Simulation summary

- gamma-CuI [F-43m]: GGA-PBEsol hole effective mass m$_h$* harmonically averaged over directions 0.370 m₀; vs observed: hole mass = 1.4 m_e (γ)
- cubic MnK$_2$F$_6$, using the Rb$_2$MnF$_6$ cell parameters: r2SCAN meta-GGA (remark: doubtful) hole effective mass m$_h$* harmonically averaged over directions 8.350 m₀
- MoWSSe$_3$ [Cm, no. 8], -2.4% isotropic strain within the (100) plane: PBE+D3(BJ) (remark: doubtful) hole effective mass m$_h$* harmonically averaged over directions 1.033 m₀
- SnCdO$_3$ [R32, no. 155]: GGA-PBE (remark: doubtful) hole effective mass m$_h$* harmonically averaged over directions 1.686 m₀